one Ta atom on free-standing monolayer 1H-MoS<sub>2</sub> with O substituting both S atoms of one column, activated state for permeation through the membrane
functional: r2SCAN+rVV10
nearest-neighbor Ta–Mo distance: 2.52 Å
deformation energy of the sheet: 8.44 eV

Ta solute at the bcc Mo Σ7 (321)[-111] STGB, substitutional solute on the Mo site, 2.69 atoms nm⁻²
functional: r²SCAN
nearest-neighbor Ta-Mo distance (shortest): 2.72 Å
Bader-analysis charge state of the tantalum solute (negative = electrons gained): 0.68 e
expansion normal to the boundary relative to the clean boundary: -0.01 Å